DFT results

Q: What does r2SCAN meta-GGA give for CaCuGe₃ (space group I4mm, #107)?
A: The bare conduction-electron plasma energy Ep is 5.52 eV, the smallest principal Drude plasma energy ħω_p is 2.45 eV, the lowest plasmon energy is 15.07 eV, the quasi-static Q_LSPR (−ε1/ε2) at 633 nm is 0.09, the αs (opaque sample) is 38 % and the luminous transmittance of a 10 nm thick film is 21 %.

Task: estimate the r2SCAN meta-GGA result for Ti₂Mn₂Sn (space group Cmmm, #65).
Answer: color coordinate L* 76, CIELAB red-green coordinate a* 0.00, b* -1 and chroma C* 1

Task: estimate the r²SCAN+rVV10 result for BaCaTe2 (space group I41/amd).
Answer: shortest Ca–Te distance 3.15 Å and shortest Ba–Te distance 3.38 Å

Task: estimate the r2SCAN meta-GGA result for SrYAu₂ (space group P4/mmm, #123).
Answer: reflectance at a wavelength of 450 nm 31 %, reflectance at a wavelength of 550 nm 38 %, reflectance at a wavelength of 633 nm 55 % and reflectance at a wavelength of 650 nm 58 %

Task: estimate the r2SCAN meta-GGA result for BaIr₂GaAs (space group I4mm, #107).
Answer: computed SOC-corrected band gap 0.00 eV

Task: estimate the r²SCAN+U result for CaMn(PO4)2 (space group C2/m).
Answer: maximum local spin magnetic moment μ_spin within a sphere 2.55 Bohr magnetons

Task: estimate the r2SCAN meta-GGA result for hexagonal Co₂Ge.
Answer: Ge-site Vzz 5.52 ×10²¹ V/m², EFG asymmetry parameter η at the Ge site 0.97, magnitude of CQ(Ge) 26.2 MHz and highest Ge NQR frequency 4.01 MHz

Task: estimate the r²SCAN+rVV10 result for SrSbBr (space group P21/m).
Answer: shortest Sb–Sb bond length 2.93 Å and shortest Sr–Br distance 3.22 Å